Simulation summary

[DFT (r2SCAN)] low-density amorphous InGaZnO4 (5.24 g/cm³), O atom (bonded to 1 In and 2 Zn; 3.01 Å from the defect) at an O vacancy (charge +2; the missing O was bonded to 2 Ga and 1 Zn; nearest metals Ga at 1.8 Å, Ga at 2.0 Å, Zn at 2.3 Å, Zn at 3.0 Å and Zn at 3.7 Å) (remark: such values missed their lab check; a learned potential made the glass; includes a lasting rearrangement of the glass): quadrupole coupling C_Q of ¹⁷O = 3.78 MHz, field-gradient asymmetry η = 0.18
[transition-state theory on rev-vdW-DF2//r2SCAN+rVV10] SiOCH, modeled as methylated amorphous SiO2 with 2.8 Si-CH3 and 1.4 OH per nm², tetrakis(dimethylamido)zirconium adsorbed, supercell area of 1.45 nm² (remark: not checked against measurements; one patch of a glass that a learned potential made; the slab may have a lower form): log10 of the rate constant of molecular desorption in s⁻¹ (150 °C) = 11.6
[r2SCAN molecular dynamics] Si(111), with one CH3 on each top Si atom, recoil ejection of H from the surface, hydrogen at the very top of the slab, attached through 1 H–C bond, recoiling perpendicularly outward, 0 K, 1.15 nm² cell (remark: this method missed its lab check on differences between elements' cohesive energies; from the kinematics of one elastic head-on hit from behind, so not a sputtering threshold): minimum He ion energy to give the threshold recoil = 7.99 eV, minimum Ne ion energy to give the threshold recoil = 28.3 eV, minimum Ar ion energy to give the threshold recoil = 53.5 eV, minimum Kr ion energy to give the threshold recoil = 109 eV, minimum Xe ion energy to give the threshold recoil = 170 eV, minimum electron energy to give the threshold recoil = 2.36 keV
[transition-state theory on optB88-vdW//r2SCAN+rVV10] amorphous HfO2 with 6.7 OH per nm², methoxo(methyl)bis(methylcyclopentadienyl)hafnium adsorbed on a full inhibitor layer of acetic acid (bound by AcOH + OH* → C2H3O2* + H2O; 6.7 per nm²), less one molecule per cell,, 1.19 nm² cell (remark: not checked against measurements; one patch of a glass that a learned potential made; with estimated vibrations): Arrhenius activation energy of molecular desorption (250 °C) = 0.93 eV, log10 of the rate constant of molecular desorption in s⁻¹ (150 °C) = 7.7, log10 of the rate constant of molecular desorption in s⁻¹ (250 °C) = 9.8, log10 of the rate constant of molecular desorption in s⁻¹ (350 °C) = 11.2
[a collision-limit estimate on CCSD(T)//PBE0-D3(BJ) with Lindemann falloff] gas-phase reaction AlBrCl2 → AlBrCl + Cl (remark: not checked against measurements): log10 of an upper bound on the rate constant in s⁻¹ (300 °C, in 100 Pa of N2) = -29.3
[harmonic transition-state theory on r2SCAN+rVV10//rev-vdW-DF2] BF2* dissociation to BF* + F* at the (110) surface of tungsten (remark: the same calculation in rev-vdW-DF2 missed its lab check on barriers): log10 of the forward rate constant in s⁻¹ (200 °C) = 9.9, log10 of the forward rate constant in s⁻¹ (300 °C) = 10.4, log10 of the forward rate constant in s⁻¹ (400 °C) = 10.7, log10 of the backward rate constant in s⁻¹ (300 °C, per site at unit coverages) = 4.6
[PBEsol ΔSCF on r2SCAN+rVV10 geometries] pristine molybdenum (110) substrate, C atom (bonded to 3 H and Si; one of 3 alike) of intact adsorbed SiMe3Cl, areal coverage of 0.89 per square nanometer (remark: not checked against measurements; at best metastable, as a reacted form is lower): core-level C 1s binding-energy shift (relative to C bonded to 3 H and Si in gaseous SiMe3Cl, after adding the adsorbate-free surface's work function) = -1.06 eV